| Crystal | Space group | Functional | ΔE$_f$ [eV atom⁻¹] | experiment |
|---|---|---|---|---|
| Mg$_2$Ti$_5$C$_3$ | R$\bar{3}$m, no. 166 | DFT-r2SCAN | -0.65 | - |
| orthorhombic LiInS$_2$ | - | r2SCAN+rVV10 | -1.12 | - |
| BaThN$_2$ | P6$_3$/mmc, no. 194 | r2SCAN+rVV10 | -1.49 | - |
| Cu$_3$Ge | Pm$\bar{3}$m, no. 221 | DFT-r2SCAN | 0.03 | - |
| Hf15RhC8N8 | P1 | DFT-r2SCAN | -1.42 | - |
| UHfN2 | I41/amd | DFT-r2SCAN | -1.66 | - |
| InMo$_7$(P$_2$O$_7$)$_8$ | P$\bar{1}$, no. 2 | r2SCAN+U | -2.33 | - |
| Ruddlesden-Popper Ca$_3$Ti$_2$O$_7$ | - | DFT-r2SCAN | -3.40 | formation enthalpy -3950.5 kJ/mol (298 K) |